crystal & system & method & remark & result \\
\hline
a-Al2O3 with OH coverage of 7.2 nm⁻² & surface O atom (bonded to H and 2 Al; donating an H bond to O; 2.5 Å below the adsorbate-free surface's top heavy atom) beside intact adsorbed Al(NMe2)3, at a coverage of 0.90/nm² & PBEsol ΔSCF on r2SCAN+rVV10 geometries & its lab check passed, but had no case like this; one small patch, and a learned potential made the glass; the surface is metastable, as it has a lower form; at best metastable, as a reacted form is lower; a bond of the surface opens & O 1s core-level binding energy (CLBE, from the surface's pre-adsorption vacuum level, aligned to one measured peak) 537.93 eV; XPS chemical shift of O 1s from the substrate component 1.89 eV \\
gas-phase reaction VO(OiPr)3 + HF → VOF(OiPr)2 + iPrOH & - & PBE0-D3(BJ) & not checked against measurements & ΔH_298K for the reaction -18.3 kJ/mol; ΔS_rxn at 298 K and 1 bar 66 J/(mol K) \\
clean (110) facet of W & H2 adsorbed, in-plane cell area 1.13 nm² & transition-state theory on optB88-vdW//r2SCAN+rVV10 & not checked against measurements; the adsorbed molecule has a nearly broken bond & Arrhenius activation energy Ea,des for desorption of the intact molecule, T = 250 °C 0.30 eV; lg(k_des/s⁻¹), molecular desorption, T = 150 °C 11.1; lg(k_des/s⁻¹), molecular desorption, T = 250 °C 11.8; lg(k_des/s⁻¹), molecular desorption, T = 350 °C 12.3; lg(k_des/s⁻¹), molecular desorption, T = 450 °C 12.6 \\
insertion channel of the gas-phase SiH2 + Si2H6 reaction leading to Si3H8 & - & PBE0-D3(BJ)//ωB97X-D3(BJ) & - & 298 K reaction enthalpy -253.0 kJ/mol \\